* Fr₂MoOCl₅ (I4mm), (100) surface, t_film = 10.9 Å: PBEsol electron affinity (EA) 4.8 eV